- MoPd$_{2}$Pt (space group I4/mmm): DFT-r2SCAN quadrupole coupling size (Pd) 15.2 MHz, highest NQR line (Pd) 4.57 MHz
- CoZn$_{3}$Zr (space group P2$_{1}$/m): DFT-r2SCAN quadrupole coupling size (Co) 19.0 MHz, highest NQR line (Co) 4.03 MHz
- H$_{3}$NaO$_{3}$Zn (space group P4$_{2}$bc): DFT-r2SCAN quadrupole coupling size (Zn) 10.2 MHz, highest NQR line (Zn) 2.72 MHz
- Br$_{4}$HgInRb (space group C2/m): r2SCAN+rVV10 quadrupole coupling size (In) 46.9 MHz, highest NQR line (In) 7.43 MHz
- BaHI3O9 (space group P21/c): DFT-r2SCAN quadrupole coupling size (H) 0.256 MHz, highest NQR line (H) 0.196 MHz
- Ba7Pd2In2 (space group Cmmm): DFT-r2SCAN quadrupole coupling size (In) 99.2 MHz, highest NQR line (In) 15.5 MHz
- Rb2HgZrCl6 (space group R-3): r2SCAN+rVV10 quadrupole coupling size (Zr) 2.90 MHz, highest NQR line (Zr) 0.871 MHz, field gradient Vzz (Cl) 5.05 ×10²¹ V/m², field gradient's asymmetry (Cl) 0.29, quadrupole coupling size (Cl) 9.98 MHz, highest NQR line (Cl) 5.06 MHz
- ClLi$_{7}$N$_{2}$ (space group R$\bar{3}$m): DFT-r2SCAN quadrupole coupling size (Cl) 1.74 MHz, highest NQR line (Cl) 0.872 MHz
- AlBa$_{2}$Pd$_{4}$Sn (space group P$\bar{3}$m1): DFT-r2SCAN quadrupole coupling size (Al) 12.3 MHz, highest NQR line (Al) 3.68 MHz, field gradient Vzz (Sn) 15.5 ×10²¹ V/m², field gradient's asymmetry (Sn) 0.00
- CaCu$_{5}$In$_{2}$ (space group Immm): DFT-r2SCAN quadrupole coupling size (In) 247 MHz, highest NQR line (In) 41.1 MHz
- Al$_{3}$TiZr$_{5}$ (space group P6$_{3}$/mcm): DFT-r2SCAN quadrupole coupling size (Al) 3.83 MHz, highest NQR line (Al) 1.15 MHz
- CuIn$_{2}$Mg (space group Cmcm): DFT-r2SCAN quadrupole coupling size (Cu) 2.59 MHz, highest NQR line (Cu) 1.41 MHz, field gradient Vzz (In) 3.73 ×10²¹ V/m², field gradient's asymmetry (In) 0.62, quadrupole coupling size (In) 69.6 MHz, highest NQR line (In) 11.2 MHz
- AtH$_{3}$LiN (space group P2$_{1}$): r2SCAN+rVV10 quadrupole coupling size (N) 3.57 MHz, highest NQR line (N) 2.69 MHz, field gradient Vzz (At) -8.59 ×10²¹ V/m², field gradient's asymmetry (At) 0.48
- Br$_{9}$Hf$_{2}$Rb (space group P2/c): r2SCAN+rVV10 quadrupole coupling size (Hf) 339 MHz, highest NQR line (Hf) 70.1 MHz
- RbLiCmO$_{3}$ (space group Cmcm): DFT-r2SCAN quadrupole coupling size (Li) 0.126 MHz, highest NQR line (Li) 0.063 MHz
- InTaZr$_{2}$ (space group P4/mmm): DFT-r2SCAN quadrupole coupling size (Ta) 1905 MHz, highest NQR line (Ta) 408 MHz, field gradient Vzz (In) -4.94 ×10²¹ V/m², field gradient's asymmetry (In) 0.00, quadrupole coupling size (In) 92.2 MHz, highest NQR line (In) 15.4 MHz
- B$_{4}$Eu$_{2}$Rh$_{5}$ (space group Fmmm): DFT-r2SCAN quadrupole coupling size (B) 0.650 MHz, highest NQR line (B) 0.352 MHz
- Ag$_{2}$AlZn (space group Cm): DFT-r2SCAN quadrupole coupling size (Al) 2.03 MHz, highest NQR line (Al) 0.596 MHz
- ordered RbGa$_{0.5}$Al$_{0.5}$Te$_{2}$ (space group Fddd): r2SCAN+rVV10 quadrupole coupling size (Ga) 2.10 MHz, highest NQR line (Ga) 1.06 MHz, field gradient Vzz (Al) -0.128 ×10²¹ V/m², field gradient's asymmetry (Al) 0.74, quadrupole coupling size (Al) 0.453 MHz, highest NQR line (Al) 0.125 MHz
- InSe$_{2}$Zr (space group P$\bar{3}$m1): r2SCAN+rVV10 quadrupole coupling size (Zr) 10.6 MHz, highest NQR line (Zr) 3.18 MHz, field gradient Vzz (Se) 5.48 ×10²¹ V/m², field gradient's asymmetry (Se) 0.00
- BeK$_{2}$Te$_{2}$ (space group Ibam): r2SCAN+rVV10 quadrupole coupling size (Be) 0.032 MHz, highest NQR line (Be) 0.017 MHz, field gradient Vzz (Te) -17.6 ×10²¹ V/m², field gradient's asymmetry (Te) 0.17
- ClCs$_{4}$F$_{2}$H (space group P2/m): r2SCAN+rVV10 quadrupole coupling size (Cl) 0.861 MHz, highest NQR line (Cl) 0.434 MHz
- Bi$_{2}$Pd$_{8}$Zn (space group C2/m): DFT-r2SCAN quadrupole coupling size (Bi) 169 MHz, highest NQR line (Bi) 28.1 MHz
- TiZnInGa (space group Pmmm): DFT-r2SCAN quadrupole coupling size (Zn) 12.6 MHz, highest NQR line (Zn) 3.73 MHz, field gradient Vzz (In) 11.7 ×10²¹ V/m², field gradient's asymmetry (In) 0.40, quadrupole coupling size (In) 218 MHz, highest NQR line (In) 35.9 MHz